LiGdH₂O [Pnma] | r2SCAN meta-GGA | theoretical density: 5.89 g/cm³ | decomposition energy (negative if stable): 89 meV per atom | crystal binding energy relative to isolated atoms: 4.17 eV atom⁻¹